amorphous In-Ga oxide (In:Ga = 1:2), Ga atom (with a share of the trapped electrons; neighbours O at 1.82, 1.96 and 2.01 Å; nearest metal In at 2.64 Å; 1.63 Å from the defect) at an O vacancy (charge 0; the missing O was bonded to 2 In and 1 Ga; nearest metals Ga at 1.6 Å, In at 1.7 Å, In at 2.7 Å, In at 2.9 Å and Ga at 3.4 Å)
functional: HSE06 on r2SCAN geometries
remark: such values missed their lab check; a learned potential made the glass
nuclear quadrupole coupling constant C_Q of ⁷¹Ga: -30.2 MHz
asymmetry parameter η of the electric field gradient tensor: 0.63